First-principles data

| formula | case | functional | remark | result |
|---|---|---|---|---|
| Si–O bond cleavage by aqueous F⁻ in the low-k organosilicate cluster model Si(CH3)3-OSiH3 | 3 further explicit waters, etchant at 1 mol/L, associative path | LC-ωPBE-D3(BJ)/SMD//B3LYP-D4 | this method missed its lab check | Gibbs free energy of association of the separated reactants into the reactant complex at 25 °C 38.0 kJ/mol; ΔG‡(TS1) vs. separated reactants (Si–F formation, 25 °C) 97.0 kJ/mol; ΔG(separated reactants → intermediate adduct) at 25 °C 87.5 kJ/mol; ΔG_TS2 relative to the free reactants (Si-O breaking, T = 25 °C) 94.8 kJ/mol; G(product complex) − G(separated reactants) at 25 °C 62.8 kJ/mol |
| the aqueous cleavage of the Si-H bond of Si(SiH3)(OH)2-H (a cluster model of silicon) by OH⁻ | 3 further explicit waters, etchant at 1 mol/L, associative path | DLPNO-CCSD(T)/CBS//B3LYP-D4 plus ωB97M-V/SMD solvation | this method missed its lab check | Gibbs free energy of association of the separated reactants into the reactant complex at 25 °C -8.9 kJ/mol; ΔG‡(TS1) vs. separated reactants (Si–O formation, 25 °C) 38.5 kJ/mol; Gibbs free energy of the first intermediate (adduct) relative to the separated reactants at 25 °C 11.1 kJ/mol; ΔG_TS2 relative to the free reactants (Si-H breaking, T = 25 °C) 38.0 kJ/mol; G_rel of intermediate 2 after bond scission and attachment of a new group to the center (25 °C, reference: separated reactants) 12.5 kJ/mol; relative Gibbs energy of the third transition state (hydrogen transfer, 25 °C, separated reactants = 0) 17.2 kJ/mol |
| aqueous cleavage of the Sb-O bond of Sb(OH)2-OSb(OH)2 (a cluster model of the native oxide of a III-V compound of Sb) by H3PO4 | 3 further explicit waters, etchant at 1 mol/L, associative path | ωB97M-V/SMD//B3LYP-D4 | this method missed its lab check | Gibbs free energy of association of the separated reactants into the reactant complex at 25 °C 17.1 kJ/mol; G(TS1) − G(separated reactants) for Sb–O bond formation with H transfer at 25 °C 24.6 kJ/mol; ΔG(separated reactants → intermediate adduct) at 25 °C 7.8 kJ/mol; G(product complex) − G(separated reactants) at 25 °C 10.6 kJ/mol |
| aqueous cleavage of the Si-Si bond of Si(OSiH3)2(SiH3)-SiH3 (a cluster model of silicon under its native oxide) by F⁻ | 3 further explicit waters, etchant at 1 mol/L, associative path | PBE0-D3(BJ)/SMD//B3LYP-D4 | this method missed its lab check | Gibbs free energy of association of the separated reactants into the reactant complex at 25 °C 35.4 kJ/mol; Gibbs free energy of the first intermediate (adduct) relative to the separated reactants at 25 °C 36.0 kJ/mol; ΔG(separated reactants → TS2) for Si–Si bond cleavage at 25 °C 56.1 kJ/mol; G_rel of intermediate 2 after bond scission and attachment of a new group to the center (25 °C, reference: separated reactants) 52.4 kJ/mol; relative Gibbs energy of the third transition state (hydrogen transfer, 25 °C, separated reactants = 0) 66.2 kJ/mol; G(product complex) − G(separated reactants) at 25 °C -59.5 kJ/mol |
| Ge–Ge bond rupture on H₂O attack in aqueous medium (germanium represented by the cluster GeH2F–GeH3) | 3 further explicit waters, in pure water, associative path | ωB97M-V/C-PCM//B3LYP-D4 | this method missed its lab check | Gibbs free energy of association of the separated reactants into the reactant complex at 25 °C 21.0 kJ/mol; Gibbs free energy of the first intermediate (adduct) relative to the separated reactants at 25 °C 92.3 kJ/mol; ΔG(separated reactants → TS2) for Ge–Ge bond cleavage at 25 °C 163.5 kJ/mol; G_rel of intermediate 2 after bond scission and attachment of a new group to the center (25 °C, reference: separated reactants) 147.6 kJ/mol; G(product complex) − G(separated reactants) at 25 °C 17.2 kJ/mol |
| the aqueous cleavage of the B-N bond of B(NH2)(OH)-NHB(NH2)2 (a cluster model of boron nitride) by HF2⁻ | 3 further explicit waters, etchant at 1 mol/L, associative path | r²SCAN-D4/SMD//B3LYP-D4 | this method missed its lab check | Gibbs free energy of association of the separated reactants into the reactant complex at 25 °C 12.8 kJ/mol; ΔG‡(TS1) vs. separated reactants (B–F formation, 25 °C) 43.7 kJ/mol; Gibbs free energy of the first intermediate (adduct) relative to the separated reactants at 25 °C -4.4 kJ/mol; Gibbs free energy of the second transition state (H transfer) relative to the separated reactants at 25 °C 32.9 kJ/mol; G_rel of intermediate 2 (adduct, 25 °C, reference: reactants at infinite separation) 35.3 kJ/mol; Gibbs energy of the third reaction intermediate (adduct) minus the summed Gibbs energies of the individual reactants at 25 °C 19.3 kJ/mol |
| Ge–Si bond oxidation in GeH2(SiH3)-SiH3 (SiGe cluster model) by aqueous H2O2 | 3 further explicit waters, etchant at 1 mol/L, multistep oxidation | DLPNO-CCSD(T)/CBS//B3LYP-D4 plus ωB97M-V/SMD solvation | this method missed its lab check | Gibbs free energy of association of the separated reactants into the reactant complex at 25 °C 32.1 kJ/mol; ΔG of the pre-cleavage intermediate measured from the separated reactants at 25 °C 118.3 kJ/mol; Gibbs energy of the second transition state relative to the separated reactants (Ge-O forms, Ge-Si breaks, O-O breaks and 2 H transfers, 25 °C) 133.8 kJ/mol; G(product complex) − G(separated reactants) at 25 °C -399.9 kJ/mol |
| the aqueous cleavage of the Si-Br bond of Si(SiH3)3-Br (a cluster model of silicon after a halogen's etch) by H3PO4 | 3 further explicit waters, etchant at 1 mol/L, associative path | LC-ωPBE-D3(BJ)/SMD//B3LYP-D4 | this method missed its lab check | Gibbs free energy of association of the separated reactants into the reactant complex at 25 °C 27.0 kJ/mol; ΔG‡(TS1) vs. separated reactants (Si–O formation, 25 °C) 30.2 kJ/mol; ΔG(separated reactants → intermediate adduct) at 25 °C 21.3 kJ/mol; G(product complex) − G(separated reactants) at 25 °C -4.8 kJ/mol |